Within r2SCAN meta-GGA, tetragonal La9MgIn2 (space group P4/mmm, No. 123) is found to have an elastic constant (C11) of 56.3 GPa, an elastic constant (C12) of 21.2 GPa, an elastic constant (C13) of 22.7 GPa, an elastic constant (C33) of 57.0 GPa, an elastic constant (C44) of 24.0 GPa and an elastic constant (C66) of 24.1 GPa.